* monoclinic AlB2N3 [C2/m], under 2 GPa: r2SCAN+rVV10 maximum first-shell bond length around boron 1.513 angstrom, relative volume change -4.555 %
* orthorhombic AlBN2 [Pmmn], under 6 GPa: rev-vdW-DF2 maximum first-shell bond length around boron 1.535 angstrom, relative volume change -8.742 %